Calculated properties

r²SCAN+rVV10 gives a regular Hf-O bond near the interface of amorphous HfO2 on monolayer WS2 (2.2 Å into the amorphous HfO2 from interface 1, total charge 0, reaction: Hf-O + HF → Hf-F + H-O) (remark: one path at one site in one model; the start was held apart, and is no minimum; not checked against measurements) a ΔE_rxn of -1.31 eV.

HISS predicts that an O vacancy near the SiO₂/Si(001) interface (model 3) (2.0 Å into the amorphous SiO2 from interface 1, total charge +1, reaction: among the atoms of Si-H-Si, a step that breaks Si-H and forms Si-Si and O-H) (remark: one path at one site in one model; the products have a lower arrangement; not checked against measurements) has a ΔE_rxn of 1.09 eV.

RPBE predicts that a regular Si–O bond near the SiO₂/Si₀.₅Ge₀.₅(001) interface, with the Si₀.₅Ge₀.₅ strained to Si (0.8 Å into the amorphous SiO2 from interface 1, total charge 0, reaction: among the atoms of Si-O + H2O, a step that breaks O-H and forms Si-O, Si-O and O-H) (remark: one path at one site in one model; not checked against measurements) has a ΔE_rxn of 1.35 eV.

HISS gives a regular Hf-O bond near the HfO₂(100) (orthorhombic)/SiO₂ (amorphous) interface (0.6 Å into the orthorhombic HfO2 from interface 1, total charge 0, reaction: Hf-O + H2O → Hf-OH + H-O) (remark: one path at one site in one model; not checked against measurements) a ΔE_rxn of 0.06 eV.

HISS gives a regular O atom near the interface of SiO2 on Si0.75Ge0.25(001) strained to Si (0.2 Å into the Si0.75Ge0.25 from interface 2, total charge +1, reaction: H in a bond of the channel → H on the interface's O) (remark: one path at one site in one model; not checked against measurements) a ΔE_rxn of 0.00 eV.

r2SCAN gives a Ga dangling bond (backed by three N) near the interface of SiO2 on the polar faces of GaN (0.7 Å into the GaN from interface 1, the Ga face, (0001), of GaN against SiO2, total charge 0, reaction: among the atoms of Ga-H + H′2, a step that breaks Ga-O, Ga-H and H-H and forms Ga-H and H-H) (remark: one path at one site in one model; the products have a lower arrangement; not checked against measurements) a ΔE_rxn of 0.62 eV.

r²SCAN+rVV10 predicts that an As dangling bond (backed by two Ga and one As) near the interface of Al2O3 on As-terminated GaAs(001) (1.6 Å into the GaAs from interface 2, the lower As-terminated (001) face of GaAs against Al2O3, total charge 0, reaction: As-H + H′2 → As-H′ + HH′) (remark: one path at one site in one model; an end point may not be fully relaxed; the path dips below its end; not checked against measurements) has a ΔE_rxn of 0.00 eV.

r²SCAN+rVV10 predicts that an unbroken Si-N bond near the Si₃N₄-on-Si(001) interface (1.7 Å into the amorphous Si3N4 from interface 2, total charge 0, reaction: among the atoms of Si-N + H2, a step that breaks H-H and forms Si-H and N-H) (remark: one path at one site in one model; not checked against measurements) has a ΔE_rxn of 1.29 eV.